Computed values

Task: estimate the ωB97M-V//ωB97X-D3(BJ) result for the gas-phase dissociation NsBu2⁺ (rearranged) → CH3CH2CH(CH3)NC(CH3)CH2CH3 + H⁺ (parent molecule: di-sec-butylaminyl radical) (remark: not checked against measurements).
Answer: dissociation energy at 0 K 10.16 eV